Computed values

derived from AMSET without the carriers' screening of phonons (r²SCAN's bands fitted to HSE06's, with spin-orbit coupling), and from the phonons' Boltzmann equation (r²SCAN) gives orthorhombic YWB4 (Pbam) a maximum p-type thermoelectric figure of merit at 900 K (κL scaled from 300 K) of 0.384.